DFT results

Crystal & Space group & Case & Functional & Remark & Result \\
\hline
Si(001)-(2×1) surface terminated with hydrogen except at the reaction site & - & band of the symmetric Si-H stretch of SiH2 bonded to Ge and Si (one mode per cell) at the reacting site after the step Si2H6(g) → Si2H5* + H* (at the two atoms of one dimer (bare Si and bare Ge)), simulation cell of 2.4 nm² & r²SCAN+rVV10 & not checked against measurements; the product may have lower forms & absolute IR intensity A per cell (E-field perpendicular to the surface) 3.6 km/mol \\
Ge on Si's site near the interface of SiO2 on Si0.75Ge0.25(001) strained to Si & - & d = 5.5 Å from interface 2 into a-SiO2, local coordination 4 × O & r²SCAN & one site in one model; shallow levels aren't counted & sole stable charge state within the Si0.75Ge0.25 band gap 0.00 e \\
amorphous SiO2 surface with a coverage of 4.1 OH/nm² & - & etch step (*O)2SiF2 + ClF3(g) → (*O)SiF3 + *OClF2 (ClF3 breaking the Si-O back bond; once the site has reacted with 1 HF), Si site with initial bond lengths Si-F 1.57, 1.58 Å and Si-O 1.60, 1.61 Å, breaking the 1.61 Å bond, 1.45 nm² cell & RPBE//r²SCAN+rVV10 & r2SCAN+rVV10 missed its lab check on barriers; a higher saddle may lie on the way; a lower path may exist; one patch of a glass that a learned potential made; one site of one small amorphous model; the surface is metastable, as it has a lower form & energy barrier from the adsorbed reactants to the transition state 0.84 eV; saddle-point energy relative to the separated-reactant asymptote 1.11 eV; reverse barrier 1.29 eV; overall forward barrier (maximum energy rise between any two states in reaction order) 1.11 eV \\
the reaction HCOOH* → HCOO* + H* on Mo(110) precovered with 1.8 CH2CHCHCH2 per nm² & - & 1.12 nm² cell & harmonic transition-state theory on optB88-vdW//rev-vdW-DF2 & the same calculation in rev-vdW-DF2 missed its lab check on clean surfaces' barriers; the layer has a lower arrangement that the search missed & log10 of the forward rate constant in s⁻¹ at 200 °C 8.4; log10 of the forward rate constant in s⁻¹ at 300 °C 9.2; log10 of the forward rate constant in s⁻¹ at 400 °C 9.8; log10(k_rev/s⁻¹) at 300 °C, per site at unit coverages -3.4 \\
otherwise bare InN(10-10) & - & reaction CH3* + H* → CH4(g) (recombinative desorption) at two top atoms that face each other across a trough (In-CH3 and N-H), surface supercell of 1.61 nm² & rev-vdW-DF2//r²SCAN+rVV10 & r2SCAN+rVV10 missed its lab check on barriers & energy barrier 1.58 eV; activation energy of the reverse reaction starting from the adsorbed products 0.69 eV \\
cubic tantalum & Im-3m, no. 229 & random distribution of interstitial fluorine, 6.0 for every 100 atomic sites of the perfect crystal & PBEsol & - & volumetric mass density 16.7 g/cm^3; ΔV/V0 vs. the defect-free crystal with equal site count (uncertainty ≥ 0.5 percentage points) 3.4 % \\
monoclinic HfO2(001) hydroxylated to 7.6 bridged OH groups/nm² & - & N atom (in C9H17N2Zr; bonded to 2 C and Zr, and to Hf of the surface; one of 2 alike) of the adsorbed product of the step O-H* + ZrCp(NMe2)3 → O-Zr(C5H5)(NMe2)2* + HNMe2, 0.95 nm⁻² coverage & PBEsol ΔSCF on r²SCAN+rVV10 geometries & not checked against measurements; the product may have lower forms & core-electron binding-energy shift, N 1s, relative to N bonded to 2 C and Zr in ZrCp(NMe2)3 gas, averaged over 3 such sites -0.10 eV \\
rutile germanium dioxide & P4_2/mnm, no. 136 & Y_{Ge}, net charge -1 e & r²SCAN + T-matrix & not checked against measurements; the defect's scattering is probably a little low; a charged defect's resonance can depend on the cell's size; rough, as an atom is too loosely held to be harmonic & f_res,min from the phonon scattering phase shifts, sharp or broad resonance 1.1 THz \\
aluminum nitride & - & (Zn_{Al} + Si_{Al}) complex, charge +1, spin 1/2, about C1 symmetry, nucleus: Al with 4 N at 1.87 to 1.91 Å, 1.91 Å from the atom with the most spin & r²SCAN on HSE06 geometries & - & aluminum-27 nuclear quadrupole coupling eQV_zz/h 4.67 MHz; N↑ − N↓ in the atom's Voronoi cell -0.004 electrons \\
diamond (110) (H-terminated apart from the reacting site) & - & reaction H(g) + F* → HF(g) (abstraction by a radical) at a surface C atom, next to an H-covered C atom, in-plane cell area 1.07 nm² & transition-state theory on rev-vdW-DF2//r²SCAN+rVV10 & r2SCAN+rVV10 missed its lab check on barriers & log rate (base 10, s⁻¹ per free site) with the gas at 1 Torr as the initial state, at 700 °C 3.5; log rate (base 10, s⁻¹ per free site) with the gas at 1 Torr as the initial state, at 900 °C 3.9; log rate (base 10, s⁻¹ per free site) with the gas at 1 Torr as the initial state, at 1100 °C 4.2 \\
GaN(0001), with three Cl for every four top Ga atoms & - & one impact of a neutral 15 eV Ar atom, incident along the normal, aimed at a point 0.1 Å from the middle of the widest gap between the top atoms, on a line that passes 0.89 Å from Ga 0.1 Å below the top and 0.96 Å from N 0.7 Å below the top, slab at 0 K, depths below the host's highest atom, negative above it & r²SCAN molecular dynamics & one trajectory, not a mean & projectile depth at 1.3 fs -4.79 Å; projectile depth at 8.9 fs -4.14 Å; projectile depth at 16.6 fs -3.49 Å; projectile depth at 24.7 fs -2.85 Å; projectile depth at 33.5 fs -2.21 Å; projectile depth at 43.6 fs -1.58 Å \\
ZrSSe(Se-Zr-S)/HfSe2 in AbC AbC stacking, ZrSSe on top and its atoms listed from the bottom & - & registry given bottom first, anions in caps, strained to a shared lattice constant a & rev-vdW-DF2 & not checked against measurements & calculated VBM–CBM gap 0.32 eV \\
Co(acac)2 adsorbed on Si-terminated CoSi2(111) precovered with 2.7 N(CH3)2 per nm² & - & 1.49 nm² cell, acac: acetylacetonate & optB88-vdW//rev-vdW-DF2 & the same calculation in rev-vdW-DF2 missed its lab check on clean surfaces & Ead (negative = bound) -1.89 eV; ΔΔE_ads vs. clean surface (positive = weaker binding) 0.10 eV \\
LaCl3(10-10) & - & ligand transfer Cl* + Sn(acac)2 → acac* + SnCl(acac), which hands acac to a top La atom (originally bonded to 8 Cl), 1.96 nm² cell & HSE06-D3(BJ)//r²SCAN+rVV10 & not checked against measurements & adsorption energy of the reactant in the initial state, negative when bound -1.35 eV; overall reaction energy, separated reactants to separated products -0.78 eV; reaction energy from the separated reactants to the adsorbed products, before desorption -1.80 eV; E_des of the gaseous product 1.02 eV \\
wet-etch step in which HCl in water breaks the Al-N bond of the AlN cluster model Al(OH)2(H2O)-NH2 & - & 1 M pre-complexed etchant, +3 explicit H2O, new metal-ligand bond forms first & ωB97M-V/SMD//B3LYP-D4 & this method missed its lab check; the metal has fewer neighbors than in many solids, so may react far more easily than its film; the metal may hold too few waters; ωB97M-V's barriers on metals are below measured ones & gas-phase electronic contribution to the activation free energy at 25 °C -0.8 kJ/mol; continuum solvation contribution to the Gibbs energy of activation at 25 °C 57.9 kJ/mol; vibrational zero-point term in the activation Gibbs energy at T = 25 °C -10.9 kJ/mol; thermal contribution to the activation enthalpy (excluding zero-point energy) at 25 °C 2.4 kJ/mol; −TΔ‡S (25 °C) -5.1 kJ/mol \\
cyclo-CH2CH2CH2CH2CH adsorption structure on Pt(111) & - & - & rev-vdW-DF2 & - & net atoms-in-molecules (AIM) charge of the adsorbate 0.11 e; change in work function due to adsorption of one adsorbate per 1.29 nm² -0.68 eV; highest-frequency harmonic mode of the adsorbate 2998 cm⁻¹ \\